Computed values

| Crystal | Space group | Case | Method | Remark | Result |
|---|---|---|---|---|---|
| Ta(N(CH₃)₂)5 + H₂O₂ → Ta(N(CH₃)₂)4(OOH) + HN(CH₃)₂ (gas phase) | - | - | PW6B95-D3(BJ)//ωB97X-D3(BJ) | the same calculation in ωB97M-V missed its lab check on activation energies; part of the path wasn't followed, so the barrier may be higher | ΔH‡(298 K) relative to separated reactants on the singlet surface -28.7 kJ/mol |
| amorphous indium zinc oxide with an atomic In:Zn ratio of 2:1 | - | O atom (neighbours In at 2.11 Å (which has 5 O), In at 2.17 Å (6 O), In at 2.26 Å (5 O), Zn at 2.27 Å (5 O)), pristine structure from quench run 5 | r²SCAN ΔSCF | not checked against measurements; a learned potential made the glass | O 1s XPS binding energy shift vs. the mean over O atoms in the defect-free film -0.21 eV |
| clean C54 TiSi₂(001) surface | - | Cl atom (bonded to Ti of the surface; one of 2 alike) of reacted MoCl5 (split into Cl3Mo (on Si and Ti) and 2 × Cl (on Ti)), at a coverage of 0.64/nm² | PBEsol ΔSCF on r²SCAN+rVV10 geometries | not checked against measurements; the thin slab distorts; the surface is metastable, as it has a lower form; may be in another magnetic state; other products may be lower | Cl 2p3/2 BE shift (after adding the work function of the surface without adsorbates, reference: Cl attached to H in HCl vapor) -5.63 eV |
| the reaction Ir(hfac)(CO)2* → Ir(CO)2* + hfac* on Ir(111) precovered with 1.2 hfac per nm² | - | 1.61 nm² cell, hfac: hexafluoroacetylacetonate | optB88-vdW//rev-vdW-DF2 | the same calculation in rev-vdW-DF2 missed its lab check on clean surfaces' barriers; the barrier may be too high, as the path starts above the reactants' lowest state; DFT didn't follow the whole path; the clean surface's value is doubtful; it binds differently on the clean surface | ΔΔE_TS (covered − clean, each vs. gas phase) 0.36 eV |
| GaN | - | Mg–F complex (Mg_Ga–F_N), charge 0, spin 1/2, about C1 symmetry, nucleus: F with 1 Mg at 1.99 Å and 2 Ga at 2.02 to 2.03 Å, part of the defect, 2.69 Å from the atom with the most spin | hybrid DFT (HSE06) | this charge is never the stable one; in a test radical the isotropic part was over 25% off the all-electron value | smallest-magnitude ¹⁹F HFC tensor principal component 1115 MHz; intermediate-magnitude principal value of the ¹⁹F hyperfine tensor 1120 MHz; largest-magnitude principal value of the ¹⁹F hyperfine tensor 1395 MHz; core-polarization contribution to the isotropic ¹⁹F hyperfine constant -36.4 MHz |
| structurally distorted (100)-oriented cubic TaN with a bare surface | - | C atom (bonded to 2 H, N and C; one of 4 alike) of intact adsorbed SiH2(NEt2)2, at a coverage of 0.65/nm² | PBEsol ΔSCF on r²SCAN+rVV10 geometries | not checked against measurements; the thin slab distorts; the surface is metastable, as it has a lower form; the slab is probably too thin, so it may be 0.4 eV off; the hole is probably overscreened in this small cell | core-level C 1s binding-energy shift (relative to C bonded to 2 H, N and C in gaseous SiH2(NEt2)2, after adding the adsorbate-free surface's work function) -1.02 eV |
| surface step Al(C₂H₅)₃F* + RuF₄* → Al(C₂H₅)₂F* + Ru(C₂H₅)F₄* on the Al/Ru-terminated (110) face of RuAl | - | - | rev-vdW-DF2 | this method puts whole depositions too far uphill; a bond is so stretched that an adsorbate may be little more than its pieces | reaction energy with each species adsorbed separately -0.22 eV |
| 4H polytype of SiC (P6₃mc) with titanium substituted for 2.78% of its silicon atoms (1.3×10²¹ dopants per cm³) | - | r2SCAN cell dimensions of the dopant-free crystal, periodic neutral dopants, k site 4-fold coordinated by C, local point group 3m, spin-orbit effects excluded | HSE06 on r²SCAN geometries | not checked against measurements; another form is close in energy, and other methods may prefer it | dopant-induced shift of the lowest CBM sublevel -0.183 eV; lowest-sublevel spectral weight of the split conduction band minimum (CBM) 53 %; energy of the second-lowest split conduction-band-edge level in the doped crystal relative to the undoped edge 0.096 eV; spectral weight of the second-lowest level formed by splitting of the conduction band edge Ec 35 % |
| Ru(0001)/a-SiO₂/Ru(0001) stack with 1.1 extra O atoms per nm² | - | O atom (bonded to 1 Si at 1.62 Å and 1 Ru at 1.98 Å with an angle of 117°; 3.2 Å from the defect's centre; 1.9 Å into the amorphous SiO2 from the electrode's outer plane) at Si on Ru's site (in the electrode's outer plane) in a stack | DFT (r2SCAN) | one small model of the interface | O Bader charge (ground state) -1.39 e; on-site electron population difference, core-hole state minus ground state, in bands within ~1 eV of EF -0.04 |
| gaseous SiI(NMe2)3 | - | name: tris(dimethylamino)iodosilane | G0W0@ωB97X-D3(BJ)//ωB97X-D3(BJ) | not checked against measurements | negative of the energy of occupied level 13 relative to vacuum, counted from the highest, degenerate levels grouped 20.4 eV; negative of the energy of occupied level 14 relative to vacuum, counted from the highest, degenerate levels grouped 20.6 eV; negative of the energy of occupied level 15 relative to vacuum, counted from the highest, degenerate levels grouped 21.0 eV; negative of the energy of occupied level 16 relative to vacuum, counted from the highest, degenerate levels grouped 23.0 eV; negative of the energy of occupied level 17 relative to vacuum, counted from the highest, degenerate levels grouped 27.6 eV; negative of the energy of occupied level 18 relative to vacuum, counted from the highest, degenerate levels grouped 28.2 eV |
| HfO₂/GaN(0001) interface with a nearby nitrogen vacancy | - | 1.5 Å into the GaN from interface 1, the Ga face, (0001), of GaN against HfO2, at a site bonded to 4 Ga, Fermi level at the VBM of GaN, against N2 molecules | HISS | one site in one model; the defect moves or rebonds away from this site; includes a wider rearrangement of the stack; not converged with the cell's size; not checked against measurements | formation energy of the defect with charge q = +3 -4.87 eV |
| ZnO | - | Pd incorporated on the Zn sublattice, lowest-energy configuration for each charge state | DD-r²SCAN | not checked against measurements | minimum principal component of the elastic dipole tensor, charge state -1, Fermi level at the valence band maximum (positive for expansion) 4.2 eV; intermediate principal value of the elastic dipole tensor (positive = expansive) for charge state -1, Fermi level at the VBM 5.0 eV; P1 in the -1 charge state for EF = Ev (elastic dipole principal values ordered P1 ≥ P2 ≥ P3, positive for dilatation of the crystal) 8.4 eV |
| cubic diamond (C) | - | substitutional Ir impurity, charge 0, spin 1/2, about C3v symmetry, nucleus: C with 4 C at 1.51 to 1.55 Å, 3.83 Å from the atom with the most spin, mean of 3 alike | r²SCAN on HSE06 geometries | in a test radical the isotropic part was over 25% off the all-electron value | A_iso(¹³C) 39.9 MHz; anisotropic ¹³C HFC A_aniso (A∥ = A_iso + 2A_aniso) 2.89 MHz |
| amorphous gallium zinc oxide with an atomic Ga:Zn ratio of 1:1 | - | Zn atom (bonded to 4 O; 2.44 Å from the defect) at interstitial H (charge +1; as a hydroxyl; nearest metals Ga at 2.4 Å, Zn at 2.4 Å, Ga at 2.7 Å, Ga at 2.7 Å and Zn at 2.9 Å) | DFT (r2SCAN) | not checked against measurements; a learned potential made the glass; includes a lasting rearrangement of the glass; without the cell's charged background, about 0.2 eV higher per unit of positive charge; with the core hole its sign may differ | initial-state contribution to the Zn 1s binding energy shift from the average over Zn atoms in the defect-free film 0.35 eV; initial-state Zn 1s core-level binding energy shift relative to the same atom in the defect-free structure 0.04 eV |
| amorphous In-Ga oxide (In:Ga = 2:1) | - | O atom (bonded to 1 In and 2 Ga; 2.93 Å from the defect) at an O vacancy holding one H (charge +1; as H on metal; the missing O was bonded to 2 In and 2 Ga; nearest metals In at 1.9 Å, Ga at 2.0 Å, In at 2.1 Å, Ga at 2.9 Å and Ga at 3.6 Å) | HSE06 on r²SCAN geometries | such values missed their lab check; a learned potential made the glass; includes a lasting rearrangement of the glass | ¹⁷O quadrupole coupling C_Q (eQV_zz/h) 4.88 MHz |
| Si₃H₈* → SiH₃SiH₂SiH₂* + H*, Ni/Si-terminated NiSi(111), 1.9 acac nm⁻² precoverage | - | 1.54 nm² cell, acac: acetylacetonate | r²SCAN+rVV10//rev-vdW-DF2 | the same calculation in rev-vdW-DF2 missed its lab check on clean surfaces' barriers | reverse activation energy relative to the separately adsorbed products 1.71 eV; ETS relative to the gas-phase reactant -0.23 eV |
| surface reaction CH₂CHCC(ads) + O(ads) → CHCHCC(ads) + OH(ads) on Rh(100) | - | - | RPBE//rev-vdW-DF2 | not checked against measurements | reaction energy with each species adsorbed separately -0.14 eV |
| the gas-phase dissociative electron attachment e⁻ + LaCp2Br → LaCp2⁻ + Br | - | - | r²SCAN-D4//ωB97X-D3(BJ) | not checked against measurements; a ground state's spin is unsure | 0 K thermochemical threshold energy 4.20 eV |
| NbN | P6̄m2 | Os diffusion via vacancies, substitutional on the N site, paired with V_N | DFT (r2SCAN) | - | Bader charge on Os in the most stable configuration -1.44 e; μ(Os) in the lowest-energy state 0 Bohr magnetons; ground-state relaxation volume 16.4 Å³; shortest Os-N distance in the lowest-energy state 2.25 Å; shortest Os-Nb distance in the lowest-energy state 2.29 Å |
| reaction hfac* → CF2C(O)CHC(CF3)O* + F* on Al/Cu-terminated θ-CuAl2(101) | - | hfac: hexafluoroacetylacetonate | rev-vdW-DF2 | this method missed its lab check; the surface itself rearranges | barrier height from the adsorbed reactant to the transition state 0.25 eV |
| solid Hg2(S2CNEt2)4 | - | crystal of discrete molecules packed in P21/c, 2 f.u. in the primitive cell | rev-vdW-DF2 | - | ρ 2.075 g/cm^3; unique-axis lattice constant 10.902 Å |
| oxygen vacancy in amorphous indium–gallium–zinc oxide (In:Ga:Zn atomic ratio 2:3:1) | - | sample #4, 174 atoms | DD-PBE0 | a learned potential made the glass; not checked against measurements | CTL (+2/0) depth from the CBM, most stable site at each charge 0.29 eV |
| ordinary Si-Si bond with one extra S, near the interface of SiO₂ with Si(001) | - | in the amorphous SiO₂, 0.2 Å away from interface 2 | HISS | one site in one model; one charge is only metastable; includes a wider rearrangement of the stack; the same calculation in HSE06 missed its lab check | E(+2/0) − EV, with EV of Si -0.16 eV; E(+1/0) − EV, with EV of Si -0.48 eV |
| 4H-SiC(0001̄) with one H per top C atom, after an uptake of 2.0 O nm⁻² | - | surface unit cell of 0.98 nm² | HSE06//r²SCAN+rVV10 | a rebuilt layer, which a real surface needn't reach; on the hexagonally stacked one of this polytype's two terraces; r2SCAN+rVV10 missed its lab check on level shifts | E_vac(modified) − E_vac(unmodified), each relative to the potential deep in the slab 0.55 eV |